Computed values

SiH2SiH2 adsorbed on Si-terminated Mo3Si(110) precovered with 4.4 Cl per nm², 1.35 nm² cell by rev-vdW-DF2 → minimum bond length from adsorbed-species silicon to surface molybdenum 2.48 Å, shortest silicon-silicon bond from adsorbate to surface 2.52 Å, minimum bond length from adsorbed-species hydrogen to surface molybdenum 1.77 Å, longest intra-adsorbate Si-H bond length 1.84 Å, d(Si–Si) in the adsorbate 2.52 Å